With DFT-LDA, we obtain for Ti₆Sb₂O (C2/m) (remark: doubtful: it includes the strain energy of another functional's geometry) a formation energy of -0.98 eV/atom.

With BEEF-vdW, we obtain for Au₅Ag₄Bi (P3m1) a formation energy of 0.11 eV/atom.